First-principles data

Compound	Symmetry	Case	Method	Remark	Result
HfB2	P6/mmm	Fe migration by the interstitial mechanism	PBEsol on r2SCAN geometries	not checked against measurements; may not be converged with the cell's size; a moment differs between the k-meshes; a structure wasn't relaxed in its final electronic state	solution energy at the highest saddle (against bulk Fe) 8.92 eV
amorphous In-Ga-Zn oxide (In:Ga:Zn = 2:3:1)	-	In atom (neighbours O at 2.11, 2.18, 2.18 and 2.20 Å; H at 1.79 Å; nearest metal Ga at 2.82 Å; 1.79 Å from the defect) at interstitial H (charge -1; as H on metal; nearest metals In at 1.8 Å, In at 2.1 Å, Ga at 2.7 Å, Ga at 2.8 Å and In at 3.2 Å)	r²SCAN	such values missed their lab check, which had only other elements; a learned potential made the glass; the structure isn't a minimum in HSE06; usually not the lowest form at this charge; includes a lasting rearrangement of the glass	quadrupole coupling C_Q of ¹¹⁵In 193 MHz; field-gradient asymmetry η 0.06
hexagonal CSi	#186	Nb substituting for Si at the C-core basal-plane 90° Shockley partial, 4H polytype, Burgers vector 1/3⟨1-100⟩, line along ⟨11-20⟩, glide plane (0001), core structure: glide set, with the double-period reconstruction, one defect per 12.3 Å of line	dielectric-dependent r2SCAN hybrid on r2SCAN geometries	the same calculation in r2SCAN missed its lab check in Si	binding energy to the dislocation (positive if they attract, Fermi level at mid-gap, charge -1 at the core and +1 in the bulk) 1.41 eV
Cr adatom on freestanding pristine h-BN monolayer, biaxially stretched by 2%	-	-	RPBE on r2SCAN+rVV10 geometries	the same calculation in r2SCAN+rVV10 missed its lab check	binding energy (at its deepest site, against the free atom, positive if bound) -0.12 eV; energy relative to the free atom (at the transition state for passing through) 5.66 eV
wurtzite Al₀.₇₅Sc₀.₂₅N doped with O (6.25% of anion sites), charge-compensated by cation vacancies (2.08% of cation sites)	-	(0001) film, +3% biaxial strain, Al₃₅Sc₁₂N₄₅O₃ SQS cell, homogeneous polarization switching via the h-BN-like structure	r2SCAN+rVV10	-	spontaneous polarization (half the charge switched along c) 94.3 μC/cm²; mean travel of the anions relative to the cations 0.896 Å; effective charge of an anion over its travel -3.03 e
first transition state in the aqueous cleavage of the Si-C bond of SiF3-CH2F (a cluster model of a low-k film, as made or after a plasma) by HF	-	3 further explicit waters, etchant at 1 mol/L, associative path; at this point: Si-F forms, Si-O forms and H transfer	ωB97M-V/SMD//B3LYP-D4	-	Si-C Wiberg bond order (bond to the leaving group) 0.75; intrinsic atomic orbital charge on the central Si 1.90 e; intrinsic atomic orbital charge on the leaving C -0.36 e
pristine (010) facet of β-phase Ga₂O₃	-	C atom (in C4H12NSi; bonded to 3 H and N; 2.5 Å above the adsorbate-free surface's top heavy atom) of reacted SiMe2(NMe2)2 (split into C4H12NSi (on Ga and O) and C2H6N (on Ga)), coverage = 0.73/nm2	r2SCAN+rVV10	the surface is metastable, as it has a lower form; other products may be lower	bond length C-H 1.09 Å; bond length C-N 1.49 Å
Ge dangling bond backed by two Si and one Ge near the interface of SiO₂ on relaxed Si₀.₇₅Ge₀.₂₅(001)	-	1.4 Å into the Si0.75Ge0.25 from interface 1, total charge 0, reaction: Ge• + HF → Ge-F + H	LC-ωPBE	one path at one site in one model; the released atom ends up bonded, not free; not checked against measurements	forward barrier 1.95 eV; reverse barrier 1.36 eV; reaction energy (final less initial state) 0.59 eV
F⁻-induced scission of the Ga–O bond of Ga(OH)₂(H₂O)-OSi(OH)₃ (a model cluster for Ga silicate) in water	-	explicit solvation by 3 extra H2O, etchant conc. 1 M, alternate mechanism to the lowest found, via initial addition of the new ligand to the metal	ωB97M-V/SMD//B3LYP-D4	this method missed its lab check; the metal has fewer neighbors than in many solids, so may react far more easily than its film; the metal may hold too few waters; ωB97M-V's barriers on metals are below measured ones; forms with a further bridge, which can be much lower, were left out	Gibbs energy barrier at 25 °C (largest rise from the reactants or any minimum reached first) 55.2 kJ/mol
ZrSiO4	I41/amd	Y on Zr's site next to a vacancy of O, charge 0, spin 1/2, about Cs symmetry	r2SCAN on HSE06 geometries	this charge is never the stable one	net spin on all the O atoms 0.33 electrons; net spin on all the Si atoms 0.55 electrons; net spin on all the Y atoms 0.06 electrons; net spin on all the Zr atoms 0.07 electrons
SiO₂(101) (α-cristobalite, 4.9 single silanols/nm²)	-	band of the Hf-O stretch of OH bonded to Hf (mixed with the motion of the slab's own bonds; the highest in wavenumber of 3 such; one mode per cell) at the reacting site before the step Hf-O-H* + SiH(NMe2)3 → Hf-O-SiH(NMe2)2* + HNMe2 (earlier: HfCl4 binds at O-H and loses Cl as HCl, then H2O replaces the grafted group's Cl with OH, releasing HCl (three times)), lateral cell size 1.6 nm²	GGA-PBEsol	-	mean length of the stretching bonds 1.915 Å
initially bare Rh(100), after adsorbing 10.5 S per nm²	-	1.15 nm² cell	r2SCAN+rVV10	a rebuilt layer, which a real surface needn't reach; from a provisional projection; its electronic state is in doubt; r2SCAN+rVV10's magnetism here may be an artefact	mean S-Rh ICOHP (added S bonded to 4 Rh) -2.73 eV; mean S-Rh bond order ICOBI (added S bonded to 4 Rh) 0.44
N(CH₃)₂ ligand loss from Al(N(CH₃)₂)Cl* to give AlCl* and N(CH₃)₂* on the Al-terminated (101̄1) surface of Ni₂Al₃	-	-	optB88-vdW//rev-vdW-DF2	the same calculation in rev-vdW-DF2 missed its lab check	activation barrier from the adsorbed reactant 0.79 eV
bilayer of BiTeCl (Te-Bi-Cl from the bottom) in AbC AcB stacking	-	site order: bottom to top, uppercase = anion	r2SCAN+rVV10	not checked against measurements	theoretical band gap 1.21 eV
gallium zinc oxide (amorphous, 1 Ga per 5 Zn)	-	O atom (bonded to 4 Zn; 3.72 Å from the defect) at an O vacancy holding one H (charge -1; as H on metal; the missing O was bonded to 1 Ga and 3 Zn; nearest metals Ga at 1.7 Å, Zn at 1.8 Å, Zn at 2.3 Å, Zn at 2.6 Å and Zn at 3.1 Å)	LAK on r2SCAN geometries	such values missed their lab check; a learned potential made the glass; it may ionize in a larger cell; metals trap two of the electrons, and in HSE06 such forms are almost never as stable as charge +1	quadrupole coupling C_Q of ¹⁷O 3.39 MHz
amorphous In-Ga oxide (In:Ga = 2:1)	-	O atom (bonded to 1 In and 2 Ga; 2.22 Å from the defect) at interstitial H (charge -1; as H on metal; nearest metals In at 1.8 Å, In at 2.0 Å, Ga at 2.4 Å, Ga at 3.3 Å and Ga at 3.6 Å)	r²SCAN	such values missed their lab check; a learned potential made the glass; usually not the lowest form at this charge	quadrupole coupling C_Q of ¹⁷O 4.58 MHz; field-gradient asymmetry η 0.48
adsorbate-free Ru (0001) facet	-	Cl atom (bonded to Hf, and to Ru of the surface; one of 2 alike) of intact adsorbed HfCp2Cl2, coverage = 0.99/nm2	r2SCAN+rVV10	partly dissociated, with a bond stretched by over 18%	bond length Cl-Hf 2.56 Å; bond length Cl-Ru (to the surface) 2.46 Å; height above the adsorbate-free surface's top heavy atom 2.4 Å
tetragonal MoSi₂	#139	(001) cleavage with O occupying interstitial sites on the fracture plane, C11b structure, 2.44 O per nm² or 1 per 4 primitive cells of the plane, neutral cell, cut between atomic planes 1.33 Å apart, with Si outermost on both sides, with O in the crystal before cleaving	r²SCAN	-	Bader charge of O -1.66 e; shortest O-Si distance 1.78 Å; expansion normal to the sheet 0.15 Å
monoclinic HfO2	P21/c	Bi on Hf's site, charge 0, spin 1/2, about C1 symmetry, nucleus: O with 2 Hf at 2.06 to 2.07 Å and 1 Bi at 2.19 Å, 2.19 Å from the atom with the most spin	PBEsol on HSE06 geometries	this charge is never the stable one; the sign means little, as η is near 1	quadrupole coupling eQVzz/h of ¹⁷O -2.17 MHz
Si4O5N2 on Si(001)	-	O atom (bonded to 2 Si at 1.68 Å with an angle of 145°; 3.7 Å from the defect's centre; 2.7 Å into the amorphous Si4O5N2 from the other interface) at interstitial H (charge +1; 4.9 Å into the amorphous Si4O5N2 from the interface) in a stack	HSE06 ΔSCF	atoms' shifts narrowly missed their lab check; one small model of the interface	core-level O 1s binding-energy shift (relative to the same atom without the defect) 0.47 eV
non-crystalline SiBCN with 8 atom % H (represented by Si₂₈B₂₄N₅₄C₈H₁₀)	-	one Xe atom, at the minimum-energy site of one simulation cell, centre 3.05 Å from the closest atom of the guest-free glass, closest contact Xe···N = 3.22 Å	rev-vdW-DF2 on r2SCAN+rVV10 geometries	not checked against measurements; the glass is a bond-switching model; bonds of the glass change; counted from a lower form of the glass	solution energy (from the free gas, negative if bound) -0.15 eV
metathesis reaction HfHI₃ + SiH₄ → HfH₂I₂ + SiH₃I in the gas phase	-	-	ωB97X-D3(BJ)	-	activation entropy at 298 K and 1 bar (from separated reactants, singlet path) -154.1 J/(mol K); zero-point contribution to the activation enthalpy (from separated reactants, singlet path) 9.9 kJ/mol
near-interface Si vacancy in Al₂O₃/Si(001)	-	8.6 Å into the Si from interface 1 (upper Si(001) face against Al₂O₃), 4 Si-bonded site, E_F at VBM(Si), Si reservoir	HISS	one site in one model; the defect moves or rebonds away from this site; not checked against measurements	formation energy (charge -1) 5.50 eV
amorphous In-Ga-Zn oxide (In:Ga:Zn = 1:4:1)	-	O atom (bonded to 1 In and 2 Ga; 3.45 Å from the defect) at interstitial H (charge +1; as a hydroxyl; nearest metals Ga at 2.4 Å, Ga at 2.4 Å, Ga at 2.7 Å, In at 3.1 Å and Ga at 3.1 Å)	r²SCAN	not checked against measurements; a learned potential made the glass; without the cell's charged background, about 0.2 eV higher per unit of positive charge; with the core hole its sign may differ	initial-state O 1s binding-energy shift (relative to its element's mean in the defect-free film) 0.56 eV; initial-state O 1s binding-energy shift (relative to the same atom without the defect) 0.50 eV
single Fe atom on freestanding monolayer 1H-MoSe₂ with one Mo and three adjacent Se atoms removed from the upper face	-	-	rev-vdW-DF2 on r2SCAN+rVV10 geometries	not checked against measurements; leaving the opening costs more	barrier to pass through the sheet from where it lands (from above) 0.31 eV; barrier to pass through the sheet from where it lands (from below) 0.14 eV
clean Ge(100)-p(2×2) surface with asymmetric dimers	-	O atom (in CO; bonded to C) of reacted W(CO)6 (split into C5O5W (on Ge) and CO (on Ge)), coverage = 0.78/nm2	PBEsol ΔSCF on r2SCAN+rVV10 geometries	its lab check passed, but had no case like this; other products may be lower; less sure, as electrons probably drifted into a level that the hole pulls down	core-level O 1s binding energy (from the vacuum level of the adsorbate-free surface, calibrated to one measured line) 538.07 eV
additional ruthenium atom in the amorphous MgAl₂O₄ matrix	-	q = -1, E_F = E_g/2 above the VBM, average of the lowest-energy sites of all cells	r2SCAN+rVV10 on r2SCAN geometries	not checked against measurements; a learned potential made the glass	solution energy (against bulk Ru) 5.82 eV; solution energy (against a free Ru atom) -0.85 eV
amorphous oxide with a metal composition of In:Ga:Zn = 2:1:1	-	H atom (neighbours Ga at 1.57 Å (which has 3 O), Ga at 2.02 Å (4 O); nearest O at 2.52 and 2.52 Å) at an O vacancy holding one H (charge -1; as H on metal; the missing O was bonded to 1 In and 2 Ga; nearest metals Ga at 1.9 Å, Ga at 2.0 Å, In at 2.3 Å, In at 3.0 Å and Zn at 3.5 Å)	HSE06 on r2SCAN geometries	such values missed their lab check, which had only other elements; a learned potential made the glass; it may ionize in a larger cell; metals trap two of the electrons, and in HSE06 such forms are almost never as stable as charge +1	quadrupole coupling C_Q of ²H 0.087 MHz; field-gradient asymmetry η 0.12
Ir(acac)3(ads) → Ir(acac)2(ads) + acac(ads) on CO-precovered Ir(111) (3.7 CO/nm²)	-	1.61 nm² cell, acac: acetylacetonate	r2SCAN+rVV10//rev-vdW-DF2	the same calculation in rev-vdW-DF2 missed its lab check on clean surfaces' barriers; DFT didn't follow the whole path	activation barrier from the adsorbed reactant 1.42 eV
theta-Al₂O₃	-	hydrogen in an interstitial position, charge +1, Cs symmetry, local vibrational mode: the 2nd highest of 2, a bend or wag of H across its bond to O	HSE06 at r2SCAN's lattice	-	harmonic wavenumber 1070 cm-1
CH₃CHCHC(CH₃)O/RuAl(110) with mixed Al/Ru termination	-	-	rev-vdW-DF2	-	zero-point energy change on adsorption 0.02 eV; net Bader charge on the adsorbate -0.92 e; work function change on adsorption (one adsorbate per 1.01 nm²) -0.64 eV; highest harmonic wavenumber of the adsorbate 3030 cm-1
gallium zinc oxide (amorphous, 5 Ga per 1 Zn)	-	O atom (neighbours Ga at 1.82 Å (which has 5 O), Zn at 1.89 Å (4 O), Zn at 1.99 Å (3 O); 2.48 Å from the defect) at an O vacancy (charge 0; the missing O was bonded to 2 Ga and 2 Zn; nearest metals Zn at 1.6 Å, Ga at 1.6 Å, Zn at 2.2 Å, Ga at 2.3 Å and Ga at 3.2 Å)	r2SCAN with a full core hole	such values missed their lab check; a learned potential made the glass	shift of the onset of the O K-edge absorption (relative to the same atom without the defect) -0.54 eV; shift of the centroid of the O K-edge absorption (relative to the same atom without the defect) -0.66 eV